Simulation summary

| compound | symmetry | system | theory | remark | lowest optical phonon frequency at Γ (imaginary shown as negative) [cm⁻¹] |
|---|---|---|---|---|---|
| intermetallic LiZrPt2 | Fm-3m | under an applied pressure of 2 GPa | PBEsol | - | 97.91 |
| HfCrFe2 | P4/mmm | -3.6% uniaxial strain along [001] | PBEsol | - | 110.2 |
| Y2ScGaN4 | R-3m | - | PET-OMAD-S (machine-learned potential) | - | 75.35 |
| niobium ditelluride | - | isolated sheet | PBE | - | 90.43 |
| TaIrCo2 | P4/mmm | - | PBEsol | - | 128.7 |
| CdBrI | - | isolated sheet | PET-OMat-S (machine-learned potential) | - | 55.60 |
| platinum diarsenide | I4/mmm | - | PBE+D3(BJ) | - | 29.98 |
| PbSiGeC | R3m | - | PET-OMAD-S (machine-learned potential) | - | 74.38 |
| lanthanum lutetium oxide | R-3c | - | SevenNet-0+D3(BJ) (machine-learned potential) | - | -114.1 |
| carbon | - | isolated sheet, uniaxial strain ε_yy = +2%, y in-plane and ⊥ shortest lattice vector | LCBOP (force field) | - | 825.4 |
| rocksalt titanium carbide | - | +2% uniaxial deformation along [001] | MEAM (force field) | - | 658.0 |
| ordered Ta0.25Nb0.75N | Pmm2 | - | PBEsol | - | 180.9 |
| scandium(III) telluride | C2/c | (001) biaxial strain, ε = +1% | PBEsol | - | 66.15 |
| hafnium diselenide | P4_2/nmc | - | PBE | - | -54.11 |
| β-silicon carbide | - | -2.4% uniaxial deformation along [001] | GFN1-xTB (tight binding) | - | 692.9 |
| cubic lithium bismuthide | - | - | MACE-MPA-0 (machine-learned potential) | - | 173.3 |
| intermetallic TiMo | Cmmm | +1% uniaxial deformation along [010] | SevenNet-l3i5 (machine-learned potential) | - | 106.1 |
| hafnium molybdenum silicide HfMoSi4 | Cmme | - | PET-OMAD-S (machine-learned potential) | - | 87.79 |
| ordered Sc0.75Ga0.25N | P4/mmm | - | r²SCAN | - | -75.63 |
| ZB indium phosphide | - | (001) biaxial strain, ε = -3% | Vashishta (force field) | - | 332.0 |
| rhodium | P6_3/mmc | - | AM05 | - | 105.0 |
| zirconium chromium molybdenum nitride ZrCrMo4N6 | P3m1 | - | PET-OMat-S (machine-learned potential) | - | 90.54 |
| TaWCN | R3m | - | PET-MAD-S 1.6 (machine-learned potential) | - | 134.2 |
| In2Ga8As5Sb5 | Cm | - | PET-OMat-S (machine-learned potential) | - | 30.06 |
| ZrTiSe2Te2 | - | isolated sheet, under an in-plane biaxial strain of +3% | PBE | - | -30.04 |
| cobalt iron silicide Co3FeSi4 | R3 | - | MACE-MPA-0 (machine-learned potential) | - | 160.1 |
| ordered Ge0.9Si0.1 | I-4m2 | - | PET-OMAD-S (machine-learned potential) | - | 59.92 |
| ScInN2 | R-3m | -1.5% uniaxial strain along [0001] | optB88-vdW | - | 138.0 |
| rubidium cobalt gold carbide Rb4CoAuC4 | P-3m1 | - | MACE-MPA-0 (machine-learned potential) | - | 47.83 |
| ordered AlSb0.5As0.5 | R3m | (0001) biaxial strain, ε = -2.4% | PBE | - | 58.13 |
| sodium vanadium bismuth oxide NaV4BiO8 | R3m | - | SevenNet-0 (machine-learned potential) | doubtful: it relaxed to a cell whose proportions differ from the given one's by over 8% | 91.97 |
| As2Te3 | C2/m | - | SevenNet-l3i5+D3(BJ) (machine-learned potential) | - | 35.30 |